Relaxed structures from a DFT study of Cr on Si's site at the 90° Shockley partial in Si (Fd-3m)

They can include metastable forms and reference structures, such as a clean host or a free molecule. Learned potentials proposed many of the starting structures, and made any amorphous part.

The defect in the dipole's cell (CrSi575, charge +2, net moment 2 μB), relaxed in r2SCAN:
576
Lattice="18.8433 -18.9121 -0.0004 21.0148 18.9121 -0.0003 0 0 15.3992" pbc="T T T"
Si 16.456 -12.979 0.04
Si 23.079 -12.991 0.048
Si 18.672 -12.197 0.037
Si 25.255 -12.156 0.042
Si 11.931 -9.839 0.027
Si 18.637 -9.834 -0.001
Si 7.473 -6.654 0.049
Si 9.703 -5.786 0.046
Si 30.743 3.397 0.039
Si 30.725 5.809 0.031
Si 32.954 6.676 0.038
Si 26.262 9.043 0.01
Si 21.788 9.848 0.001
Si 28.495 9.86 0.029
Si 15.162 12.177 0.03
Si 21.753 12.211 0.036
Si 17.341 13.001 0.032
Si 23.97 12.996 0.047
Si 21.002 -16.151 0.097
Si 16.562 -15.341 0.074
Si 9.693 -3.371 0.068
Si 31.842 -2.941 0.064
Si 5.065 -2.75 0.105
Si 35.364 2.771 0.077
Si 8.646 2.894 0.132
Si 4.34 3.566 0.102
Si 17.237 15.355 0.079
Si 23.866 15.358 0.087
Si 19.418 16.162 0.085
Si 37.962 -0.388 0.152
Si 2.474 0.401 0.182
Si 35.719 0.416 0.186
Si 31.577 -0.643 0.321
Si 4.732 -0.395 0.256
Si 9.085 0.616 0.534
Si 29.433 -0.558 1.249
Si 11.357 0.627 1.427
Si 15.75 -0.393 1.697
Si 26.445 -3.55 1.832
Si 13.148 -3.471 1.827
Si 19.91 -3.535 1.843
Si 15.448 -2.739 1.826
Si 22.151 -2.736 1.845
Si 22.507 -0.394 1.813
Si 18.015 0.395 1.765
Si 24.824 0.368 1.824
Si 18.295 2.746 1.823
Si 11.775 2.909 1.786
Si 20.533 3.546 1.839
Si 13.989 3.599 1.806
Si 14.052 5.939 1.847
Si 15.294 -9.828 1.926
Si 21.946 -9.838 1.924
Si 28.516 -9.795 1.873
Si 17.525 -9.049 1.919
Si 24.145 -9.029 1.916
Si 30.722 -6.762 1.873
Si 17.56 -6.684 1.881
Si 24.17 -6.68 1.881
Si 13.083 -5.851 1.879
Si 19.793 -5.897 1.877
Si 26.378 -5.897 1.857
Si 28.641 -2.764 1.868
Si 25.024 2.725 1.86
Si 27.331 3.418 1.886
Si 27.364 5.823 1.904
Si 20.639 5.908 1.874
Si 29.605 6.635 1.95
Si 16.258 6.706 1.868
Si 22.873 6.693 1.886
Si 9.684 6.801 1.865
Si 16.279 9.053 1.906
Si 22.903 9.06 1.92
Si 11.896 9.828 1.871
Si 25.135 9.842 1.932
Si 18.477 9.854 1.916
Si 17.687 -16.139 2.012
Si 19.891 -15.35 2.014
Si 13.096 -13.002 1.967
Si 19.781 -12.99 1.97
Si 15.321 -12.2 1.959
Si 21.983 -12.197 1.966
Si 10.814 -9.02 1.953
Si 10.826 -6.617 1.958
Si 32.909 -5.968 1.962
Si 6.318 -5.888 1.979
Si 32.841 -3.636 2.033
Si 6.242 -3.515 2.018
Si 34.982 -2.755 2.01
Si 8.464 -2.65 2.029
Si 31.972 2.682 1.987
Si 5.436 2.766 2.038
Si 34.189 3.539 1.989
Si 7.568 3.658 2.044
Si 7.505 5.99 1.974
Si 29.611 9.038 1.951
Si 18.437 12.212 1.955
Si 25.108 12.215 1.966
Si 20.638 13.003 1.965
Si 20.526 15.362 2.007
Si 22.729 16.151 2.019
Si 1.401 -0.4 2.102
Si 34.678 -0.398 2.133
Si 39.006 0.41 2.091
Si 32.429 0.348 2.24
Si 5.801 0.418 2.205
Si 8.082 -0.314 2.394
Cr 28.441 0.081 3.291
Si 12.376 -0.305 3.421
Si 14.671 0.407 3.596
Si 12.024 -2.646 3.743
Si 19.097 -0.398 3.693
Si 21.358 0.403 3.703
Si 15.001 2.752 3.723
Si 17.224 3.539 3.748
Si 10.773 3.758 3.736
Si 18.631 -9.841 3.849
Si 25.219 -9.826 3.846
Si 20.846 -9.054 3.843
Si 14.17 -9.039 3.847
Si 27.416 -9.048 3.798
Si 14.198 -6.66 3.809
Si 20.878 -6.694 3.807
Si 27.41 -6.728 3.786
Si 29.62 -6.027 3.787
Si 16.45 -5.898 3.8
Si 23.091 -5.898 3.803
Si 29.615 -3.716 3.777
Si 16.553 -3.533 3.757
Si 23.199 -3.545 3.776
Si 25.414 -2.755 3.766
Si 18.815 -2.749 3.759
Si 25.963 -0.457 3.773
Si 28.496 2.525 3.795
Si 21.626 2.757 3.76
Si 23.891 3.536 3.767
Si 17.327 5.898 3.788
Si 23.984 5.902 3.805
Si 10.777 6.063 3.779
Si 12.995 6.746 3.775
Si 19.543 6.697 3.8
Si 26.238 6.665 3.813
Si 26.262 9.05 3.85
Si 12.995 9.068 3.795
Si 19.573 9.059 3.837
Si 15.194 9.841 3.834
Si 21.789 9.847 3.847
Si 21.001 -16.153 3.947
Si 16.547 -15.349 3.928
Si 16.447 -12.986 3.891
Si 23.077 -12.994 3.898
Si 18.664 -12.204 3.888
Si 25.253 -12.161 3.891
Si 11.933 -9.835 3.876
Si 7.476 -6.656 3.898
Si 9.705 -5.787 3.895
Si 9.695 -3.372 3.917
Si 31.701 -2.771 3.906
Si 35.345 2.764 3.934
Si 30.743 3.421 3.884
Si 30.736 5.821 3.878
Si 32.958 6.683 3.887
Si 28.497 9.858 3.877
Si 15.157 12.178 3.878
Si 21.753 12.211 3.884
Si 17.335 13.006 3.883
Si 23.97 12.995 3.894
Si 17.228 15.362 3.929
Si 23.867 15.357 3.936
Si 19.411 16.163 3.938
Si 5.066 -2.751 3.955
Si 31.013 -0.481 3.981
Si 37.929 -0.391 4.025
Si 2.475 0.4 4.034
Si 8.647 2.894 3.982
Si 4.34 3.564 3.952
Si 4.733 -0.396 4.106
Si 35.668 0.406 4.073
Si 9.09 0.617 4.383
Si 11.361 0.627 5.276
Si 28.522 -0.625 5.448
Si 15.749 -0.393 5.546
Si 22.416 -0.389 5.63
Si 18.013 0.394 5.611
Si 24.676 0.386 5.574
Si 11.777 2.91 5.635
Si 27.301 3.459 5.648
Si 28.514 -9.796 5.721
Si 30.722 -6.777 5.711
Si 17.553 -6.69 5.731
Si 24.142 -6.714 5.736
Si 26.348 -5.964 5.72
Si 13.082 -5.852 5.729
Si 19.785 -5.903 5.726
Si 26.385 -3.637 5.696
Si 13.148 -3.471 5.676
Si 19.895 -3.54 5.691
Si 28.597 -2.943 5.716
Si 15.448 -2.739 5.675
Si 22.129 -2.739 5.689
Si 18.293 2.745 5.67
Si 24.995 2.734 5.684
Si 20.53 3.546 5.683
Si 13.991 3.598 5.654
Si 27.348 5.846 5.73
Si 14.052 5.939 5.695
Si 20.638 5.908 5.721
Si 16.259 6.705 5.716
Si 22.872 6.695 5.73
Si 9.684 6.799 5.714
Si 11.898 9.817 5.717
Si 13.079 -13.015 5.819
Si 19.775 -12.997 5.82
Si 15.308 -12.211 5.81
Si 21.976 -12.208 5.816
Si 21.934 -9.853 5.775
Si 15.286 -9.837 5.777
Si 17.518 -9.056 5.769
Si 24.131 -9.054 5.768
Si 10.813 -9.021 5.803
Si 10.826 -6.618 5.808
Si 6.32 -5.888 5.828
Si 32.887 -5.932 5.781
Si 32.799 -3.583 5.818
Si 34.951 -2.745 5.847
Si 31.927 2.672 5.835
Si 34.16 3.521 5.847
Si 7.504 5.989 5.824
Si 29.6 6.632 5.795
Si 29.61 9.036 5.803
Si 16.278 9.052 5.753
Si 22.903 9.061 5.767
Si 25.135 9.843 5.776
Si 18.477 9.855 5.764
Si 18.435 12.213 5.801
Si 25.109 12.216 5.813
Si 20.638 13.001 5.813
Si 17.684 -16.143 5.86
Si 19.887 -15.355 5.863
Si 6.245 -3.516 5.866
Si 8.466 -2.65 5.878
Si 34.458 -0.417 5.943
Si 39.006 0.408 5.938
Si 5.437 2.765 5.887
Si 7.569 3.657 5.894
Si 20.525 15.36 5.854
Si 22.728 16.149 5.867
Si 1.401 -0.402 5.951
Si 32.082 0.292 5.996
Si 5.805 0.418 6.054
Si 8.086 -0.314 6.242
Si 12.377 -0.304 7.271
Si 14.672 0.408 7.448
Si 19.083 -0.397 7.548
Si 25.627 -0.405 7.539
Si 27.871 0.363 7.458
Si 27.415 -6.746 7.646
Si 29.634 -6.067 7.637
Si 29.639 -3.766 7.641
Si 16.549 -3.536 7.608
Si 23.177 -3.542 7.624
Si 18.808 -2.751 7.612
Si 25.393 -2.76 7.611
Si 12.025 -2.645 7.593
Si 21.337 0.408 7.558
Si 28.366 2.689 7.615
Si 15 2.753 7.574
Si 21.617 2.76 7.609
Si 17.224 3.537 7.597
Si 23.881 3.543 7.607
Si 10.775 3.758 7.585
Si 17.328 5.896 7.636
Si 10.778 6.063 7.628
Si 12.998 6.744 7.625
Si 19.543 6.696 7.648
Si 12.996 9.066 7.644
Si 16.443 -12.991 7.739
Si 23.076 -12.997 7.748
Si 18.661 -12.208 7.738
Si 25.252 -12.166 7.743
Si 11.924 -9.846 7.727
Si 18.627 -9.844 7.7
Si 25.218 -9.833 7.698
Si 20.842 -9.056 7.694
Si 27.418 -9.062 7.654
Si 14.163 -9.047 7.697
Si 7.475 -6.654 7.748
Si 14.193 -6.665 7.659
Si 20.87 -6.696 7.659
Si 16.446 -5.901 7.65
Si 23.082 -5.899 7.655
Si 9.705 -5.786 7.745
Si 30.714 3.384 7.745
Si 30.709 5.8 7.735
Si 23.979 5.908 7.652
Si 26.232 6.672 7.656
Si 32.941 6.667 7.74
Si 19.573 9.058 7.684
Si 26.258 9.055 7.697
Si 21.789 9.847 7.695
Si 15.19 9.854 7.671
Si 28.495 9.86 7.727
Si 15.147 12.197 7.701
Si 21.754 12.21 7.732
Si 17.33 13.01 7.725
Si 23.971 12.994 7.742
Si 21.002 -16.155 7.795
Si 16.541 -15.354 7.774
Si 9.695 -3.371 7.768
Si 31.756 -2.866 7.793
Si 5.068 -2.752 7.803
Si 37.877 -0.395 7.834
Si 35.336 2.759 7.775
Si 8.649 2.894 7.832
Si 4.34 3.561 7.801
Si 17.216 15.367 7.765
Si 23.869 15.356 7.782
Si 19.401 16.163 7.776
Si 2.481 0.399 7.877
Si 35.584 0.391 7.854
Si 4.737 -0.396 7.953
Si 31.257 -0.589 8.119
Si 9.092 0.616 8.234
Si 11.364 0.627 9.128
Si 29.045 -0.633 9.163
Si 15.747 -0.393 9.4
Si 26.414 -3.599 9.535
Si 13.148 -3.471 9.527
Si 19.89 -3.541 9.545
Si 28.624 -2.908 9.526
Si 15.447 -2.739 9.527
Si 22.121 -2.738 9.545
Si 22.375 -0.385 9.5
Si 18.01 0.396 9.47
Si 24.615 0.417 9.482
Si 18.292 2.747 9.523
Si 24.963 2.761 9.544
Si 11.778 2.91 9.486
Si 20.528 3.548 9.537
Si 27.26 3.511 9.547
Si 13.992 3.6 9.507
Si 14.052 5.942 9.549
Si 15.287 -9.835 9.626
Si 21.938 -9.848 9.624
Si 28.517 -9.804 9.576
Si 17.518 -9.055 9.619
Si 24.135 -9.045 9.617
Si 30.733 -6.79 9.571
Si 17.551 -6.69 9.582
Si 24.153 -6.701 9.582
Si 32.911 -5.974 9.645
Si 13.082 -5.852 9.58
Si 19.782 -5.902 9.579
Si 26.359 -5.935 9.562
Si 20.636 5.91 9.572
Si 27.333 5.884 9.591
Si 16.26 6.706 9.561
Si 22.869 6.697 9.581
Si 9.685 6.793 9.567
Si 16.278 9.054 9.591
Si 22.901 9.062 9.618
Si 11.902 9.807 9.573
Si 25.132 9.846 9.627
Si 18.478 9.854 9.61
Si 18.435 12.212 9.644
Si 17.683 -16.143 9.703
Si 19.887 -15.354 9.709
Si 13.084 -13.01 9.668
Si 19.777 -12.996 9.668
Si 15.312 -12.207 9.659
Si 21.978 -12.205 9.665
Si 10.812 -9.02 9.654
Si 10.825 -6.617 9.658
Si 6.319 -5.887 9.678
Si 32.847 -3.641 9.699
Si 6.244 -3.515 9.716
Si 34.979 -2.753 9.708
Si 8.466 -2.65 9.728
Si 31.949 2.671 9.695
Si 5.437 2.764 9.737
Si 34.174 3.53 9.693
Si 7.569 3.655 9.744
Si 7.505 5.986 9.675
Si 29.594 6.638 9.651
Si 29.608 9.041 9.654
Si 25.107 12.217 9.663
Si 20.637 13.001 9.658
Si 20.525 15.361 9.694
Si 22.728 16.148 9.71
Si 1.39 -0.404 9.78
Si 34.592 -0.407 9.845
Si 38.988 0.405 9.751
Si 5.805 0.417 9.903
Si 32.307 0.325 9.979
Si 8.085 -0.314 10.092
Si 12.379 -0.304 11.124
Si 28.045 0.332 11.138
Si 25.756 -0.394 11.339
Si 14.675 0.408 11.303
Si 12.025 -2.645 11.444
Si 19.079 -0.396 11.411
Si 21.33 0.412 11.434
Si 28.4 2.672 11.446
Si 15.002 2.753 11.425
Si 10.774 3.756 11.437
Si 18.633 -9.837 11.549
Si 25.221 -9.828 11.547
Si 27.419 -9.052 11.501
Si 14.165 -9.044 11.547
Si 20.849 -9.049 11.543
Si 14.194 -6.663 11.51
Si 20.88 -6.687 11.507
Si 27.42 -6.732 11.489
Si 29.638 -6.051 11.484
Si 16.447 -5.899 11.502
Si 23.094 -5.887 11.501
Si 29.647 -3.748 11.465
Si 16.548 -3.535 11.46
Si 23.199 -3.528 11.47
Si 18.808 -2.749 11.466
Si 25.42 -2.738 11.45
Si 21.611 2.764 11.467
Si 17.226 3.541 11.451
Si 23.87 3.553 11.476
Si 17.327 5.902 11.488
Si 23.973 5.916 11.509
Si 10.778 6.06 11.482
Si 12.996 6.747 11.48
Si 19.544 6.696 11.502
Si 26.223 6.69 11.519
Si 12.996 9.07 11.505
Si 19.572 9.058 11.535
Si 15.201 9.828 11.524
Si 21.789 9.845 11.548
Si 21 -16.154 11.642
Si 16.556 -15.343 11.623
Si 16.452 -12.982 11.588
Si 23.077 -12.995 11.597
Si 18.668 -12.2 11.587
Si 25.253 -12.163 11.592
Si 11.927 -9.841 11.577
Si 7.474 -6.652 11.599
Si 9.705 -5.785 11.595
Si 9.695 -3.37 11.618
Si 31.78 -2.89 11.642
Si 35.357 2.768 11.626
Si 30.731 3.396 11.59
Si 4.339 3.563 11.649
Si 30.718 5.81 11.584
Si 32.948 6.673 11.588
Si 26.255 9.066 11.553
Si 28.494 9.863 11.579
Si 15.171 12.159 11.556
Si 21.752 12.209 11.582
Si 17.344 12.999 11.577
Si 23.97 12.992 11.594
Si 17.245 15.354 11.618
Si 23.864 15.355 11.632
Si 19.423 16.16 11.628
Si 5.064 -2.752 11.652
Si 37.954 -0.391 11.695
Si 2.468 0.398 11.716
Si 35.709 0.413 11.724
Si 8.647 2.893 11.682
Si 4.728 -0.397 11.797
Si 31.332 -0.607 11.984
Si 9.088 0.616 12.085
Si 29.088 -0.602 12.968
Si 11.359 0.626 12.978
Si 15.753 -0.393 13.257
Si 22.443 -0.383 13.341
Si 18.019 0.396 13.334
Si 24.715 0.407 13.306
Si 11.777 2.908 13.337
Si 28.516 -9.796 13.425
Si 30.726 -6.759 13.432
Si 17.558 -6.684 13.431
Si 24.164 -6.69 13.43
Si 13.083 -5.851 13.43
Si 19.79 -5.897 13.427
Si 26.37 -5.918 13.408
Si 26.442 -3.579 13.377
Si 13.148 -3.47 13.378
Si 19.904 -3.535 13.393
Si 28.655 -2.874 13.362
Si 15.448 -2.738 13.379
Si 22.14 -2.732 13.391
Si 18.294 2.748 13.378
Si 24.988 2.756 13.39
Si 20.532 3.546 13.399
Si 27.282 3.498 13.382
Si 13.991 3.599 13.357
Si 14.053 5.939 13.4
Si 20.638 5.908 13.428
Si 27.343 5.874 13.434
Si 16.26 6.706 13.417
Si 22.872 6.692 13.444
Si 9.684 6.8 13.416
Si 11.895 9.83 13.429
Si 13.095 -13.001 13.517
Si 19.782 -12.99 13.518
Si 15.32 -12.2 13.508
Si 21.983 -12.198 13.515
Si 15.293 -9.829 13.476
Si 21.944 -9.841 13.473
Si 10.814 -9.019 13.503
Si 17.524 -9.05 13.469
Si 24.142 -9.036 13.466
Si 10.826 -6.616 13.508
Si 32.927 -6.005 13.487
Si 6.317 -5.887 13.529
Si 32.886 -3.685 13.526
Si 31.97 2.685 13.54
Si 34.191 3.541 13.541
Si 7.504 5.99 13.524
Si 29.599 6.64 13.5
Si 29.61 9.042 13.503
Si 16.28 9.053 13.454
Si 22.902 9.059 13.474
Si 25.133 9.841 13.488
Si 18.479 9.852 13.464
Si 18.439 12.209 13.501
Si 25.106 12.215 13.518
Si 20.64 13 13.512
Si 17.693 -16.138 13.555
Si 19.894 -15.349 13.56
Si 6.24 -3.514 13.566
Si 35.002 -2.761 13.55
Si 8.463 -2.65 13.578
Si 1.411 -0.401 13.641
Si 39.024 0.413 13.62
Si 5.434 2.765 13.586
Si 7.566 3.658 13.593
Si 20.529 15.359 13.553
Si 22.731 16.149 13.565
Si 34.677 -0.404 13.668
Si 5.795 0.417 13.751
Si 32.428 0.351 13.769
Si 8.078 -0.314 13.941
Si 12.373 -0.305 14.972
Si 28.102 0.35 14.97
Si 25.815 -0.393 15.211
Si 14.667 0.407 15.15
Si 27.425 -6.716 15.338
Si 29.631 -5.992 15.349
Si 23.101 -5.881 15.35
Si 29.653 -3.666 15.339
Si 16.556 -3.532 15.309
Si 23.212 -3.522 15.318
Si 18.819 -2.748 15.314
Si 25.437 -2.731 15.293
Si 12.022 -2.646 15.293
Si 19.12 -0.398 15.263
Si 21.396 0.4 15.289
Si 28.414 2.683 15.296
Si 14.999 2.752 15.275
Si 21.634 2.755 15.32
Si 17.222 3.54 15.301
Si 23.901 3.526 15.338
Si 10.772 3.757 15.285
Si 17.326 5.9 15.34
Si 10.777 6.062 15.329
Si 12.995 6.747 15.327
Si 25.225 -9.82 15.396
Si 14.168 -9.041 15.396
Si 20.853 -9.045 15.393
Si 27.423 -9.039 15.35
Si 14.198 -6.66 15.359
Si 20.886 -6.683 15.356
Si 16.451 -5.897 15.35
Si 23.987 5.895 15.365
Si 19.542 6.698 15.353
Si 26.242 6.653 15.381
Si 12.995 9.071 15.351
Si 19.572 9.06 15.388
Si 15.196 9.841 15.384
